At the GGA-PBEsol level, Cd$_6$S$_3$Se$_2$Te (space group Cm) (-0.5% strain applied along the [001] axis) shows a longest distance from Se to its first shell of neighbours of 2.654 Å and a mean transverse strain of 0.192 %.
At the r2SCAN+D3(BJ) level, copper diselenite (space group C2/c) (ε$_{biax}$ = -0.75% in the (010) plane) (remark: not the ground state) shows a longest distance from Se to its first shell of neighbours of 1.835 Å and a strain normal to the (010) plane of 0.627 %.
According to PBE+D3(BJ), InGaSSe (space group Pm) (+0.75% uniaxial strain along [100]) has a longest distance from Se to its first shell of neighbours of 2.625 Å and a mean transverse strain of -0.187 %.
According to GGA-PBE, Na$_2$H$_4$NiSe$_2$O$_{10}$ (space group P$\bar{1}$) (ε$_{biax}$ = -2% in the (100) plane) has a longest distance from Se to its first shell of neighbours of 1.700 Å and a strain normal to the (100) plane of 1.731 %.